{"compound": "TiHfPb₂O₆", "space_group": "P4mm", "method": "PW91", "computed smallest direct gap [eV]": 2.838}